Calculated properties

According to HISS, an oxygen vacancy (V_O) in the vicinity of the β-Ga2O3(-201)/amorphous SiO2 interface (1.0 Å into the β-Ga2O3 from interface 1, at a site bonded to 3 Ga) (remark: one site in one model; the same calculation in HSE06 missed its lab check) has a Fermi-level position of the +2/0 charge-state crossover above the β-Ga2O3 VBM of 3.13 eV.